a 6-atom Nb cluster on bare tetragonal W2N(001), of the β-Mo2N type / DFT (PBEsol) (remark: the surface is metastable, as it has a lower form; the same calculation in r2SCAN+rVV10 missed its lab check; reactions weren't searched for, so a lower one may exist) / energy of a surface-bond-breaking form relative to the ground-state intact form: -0.65 eV
6-atom Co cluster on CH3-terminated Si(111), with one CH3 per top-layer Si atom / r2SCAN+rVV10 (remark: this method missed its lab check; reactions weren't searched for, so a lower one may exist) / energy of a surface-bond-breaking form relative to the ground-state intact form: 1.10 eV
4-atom Pd nucleus on an Al(111) substrate / r2SCAN+rVV10 (remark: this method missed its lab check; reactions weren't searched for, so a lower one may exist) / energy of a surface-bond-breaking form relative to the ground-state intact form: -0.66 eV